a-Ge$_{34}$As$_{10}$Se$_{28}$Te$_{28}$ / r²SCAN+rVV10 (remark: a learned potential made the glass) / density 4.924 g/cm³ / Young's modulus 22.3 GPa / mean coordination 2.78 / mean bond length 2.524 Å / formation energy -0.0431 eV/atom
a-Ge$_{22}$Si$_{18}$Se$_{60}$ / DFT-HSE06 (remark: a learned potential made the glass) / calculated gap without tail states 2.39 eV
amorphous Si18In14Te49Se19 / r²SCAN+rVV10 (remark: a learned potential made the glass) / density 4.810 g/cm³ / Young's modulus 19.7 GPa / mean coordination 2.84 / mean bond length 2.623 Å / formation energy -0.198 eV/atom
amorphous Si37B35Al28 oxide / r²SCAN+rVV10 (remark: a learned potential made the glass) / density 2.225 g/cm³ / Young's modulus 53.2 GPa / mean coordination of the cations 3.70 / mean bond length 1.599 Å / formation energy -2.85 eV/atom